Calculated properties

* BaSrGa4H4 (P-3m1): r²SCAN ρ 5.09 g/cm^3, energy relative to competing phases 2 meV/atom, cohesive energy (E_coh) 2.99 eV per atom, DOS(E_F) 0.04 per eV per atom
* RbLiS (P4/nmm, #129): r2SCAN+rVV10 ρ 2.99 g/cm^3, energy relative to competing phases -43 meV/atom, cohesive energy (E_coh) 3.25 eV per atom